Within PBEsol ΔSCF on r2SCAN+rVV10 geometries, a surface N atom (bonded to 2 H, and to C of the adsorbate; donating an H bond to N; 0.8 Å above the adsorbate-free surface's top heavy atom) beside reacted CO (turned into CH2NO (with NH2 from the slab, on Si)) on NH2/NH-terminated β-Si3N4(0001) with 6.0 NH2 nm⁻² and 6.0 NH nm⁻² (surface coverage 0.67 nm⁻²) (remark: its lab check passed, but had no case like this; other products may be lower) is found to have a core-level N 1s binding energy (from the vacuum level of the adsorbate-free surface, calibrated to one measured line) of 403.46 eV and a core-level N 1s binding-energy shift (relative to the substrate's own line) of 2.90 eV.